With r2SCAN, we obtain for Sr2CaF6 (space group Immm) (at 300 K) a lattice thermal conductivity of 5.3 W/(m K), an isotopically pure lattice thermal conductivity of 5.3 W/(m K), a lattice thermal conductivity in 100 nm grains of 3.9 W/(m K), a lattice thermal diffusivity of 2.2 mm²/s, an isochoric heat capacity of 2.44 MJ/(m³ K) and a heat capacity weighted anharmonic linewidth percent of frequency of 2.9.
With r2SCAN+U, we obtain for BaCo3(P2O7)2 (space group P21/c) (at 300 K) a lattice thermal conductivity of 2.4 W/(m K), an isotopically pure lattice thermal conductivity of 2.4 W/(m K), a lattice thermal conductivity in 100 nm grains of 1.9 W/(m K), a lattice thermal diffusivity of 1.1 mm²/s, an isochoric heat capacity of 2.28 MJ/(m³ K) and a heat capacity weighted anharmonic linewidth percent of frequency of 2.0.
With r2SCAN+U, we obtain for Sr$_9$Ni$_7$O$_{21}$ (space group R$\bar{3}$c, No. 167) (T = 300 K) a lattice thermal conductivity of 1.5 W/(m K), an isotopically pure lattice thermal conductivity of 1.5 W/(m K), a lattice thermal conductivity in 100 nm grains of 1.3 W/(m K), a lattice thermal diffusivity of 0.57 mm²/s, an isochoric heat capacity of 2.62 MJ/(m³ K) and a heat capacity weighted anharmonic linewidth percent of frequency of 7.7.
Calculations on La$_4$N$_2$Te$_2$S (space group C2/m, No. 12) (T = 300 K) with r2SCAN+rVV10 yield a lattice thermal conductivity (a) of 2.8 W/(m K), a lattice thermal conductivity (b) of 5.5 W/(m K) and a lattice thermal conductivity (c) of 2.3 W/(m K).